DFT results

Within PET-OMat-S (machine-learned potential), AuLi3Se2 [Cmme] is found to have a volume per atom of 26.2 Å³/atom.
Sn2SSe [R-3m, No. 166] was studied in GGA-PBE, where its volume per atom equals 26.4 Å³/atom.